DFT results

an O vacancy near the interface of HfO2 on Si(001), 2.7 Å into the amorphous HfO2 from interface 1, the upper (001) face of Si against HfO2, total charge 0, reaction: the O vacancy + H2 → 2 H on its cations by DFT-HSE06 (remark: one path at one site in one model; the start was held apart, and is no minimum; the H2 is bound to the site; not checked against measurements) → reaction energy (final less initial state) -2.06 eV